Computed values

Task: estimate the RPBE result for the pure Cu (fcc) Σ9 (221)[1-10] symmetric tilt boundary (uniaxial tensile strain along the GB normal, no Poisson contraction, 0 K, 40-site bicrystal, narrowest width 2.5 Å, GB separation 12 Å, cutoff energy 450 eV) (remark: not checked against measurements; a rearranged structure's, as it gave way in part first, so it may depend much on the loading steps; usually a few % past an instability).
Answer: peak normal stress σ_max in an ab initio tensile test 11.4 GPa